First-principles data

With PET-OMAD-S (machine-learned potential), we obtain for an arsenic dopant on a tin site (As_Sn) in hexagonal MgLaSn (space group P6₃/mmc) (on 1 of 12 sublattice sites) (remark: doubtful: it relaxed to a cell whose proportions differ from the given one's by over 8%) a substitution energy of -0.62 eV. Calculations on the (010) surface of triclinic LaPd₈In₂ (space group P1̄) (film thickness 12.3 Å) with HSE06 yield a calculated band gap of 0.00 eV. With PET-MAD-S 1.6 (machine-learned potential), we obtain for Sb substituting for Si in SrRh6Ge3Si (space group P-6m2) (1 in 6) a substitution energy of 1.55 eV. Calculations on monoclinic V₃Co₇ (space group C2/m) with r2SCAN+rVV10 yield a volume of 10.6 Å³ per atom. Calculations on the (010) surface of Ti2CrCN2 (space group Immm) (8.3 Å film) with HSE06 yield a work function of 3.81 eV. With vdW-DF-C09, we obtain for a (001) film of VFe2Pt2 (about 8 Å thick ({110} on the underlying tetragonal axes)) (remark: doubtful) a work function of 4.62 eV. With r2SCAN+SOC, we obtain for the (112̄0) surface of rhombohedral rubidium hexafluorobismuthate (RbBiF₆) (space group R3̄) (film thickness 3.9 Å) a surface energy of 0.13 J/m². Calculations on an indium dopant on a gallium site (In_Ga) in hexagonal Ba₄SrGaAl₅ (space group P6̄m2) (on 1 of 4 sublattice sites) with LDA (remark: doubtful: it includes the strain energy of another functional's geometry) yield a substitution energy of -0.43 eV.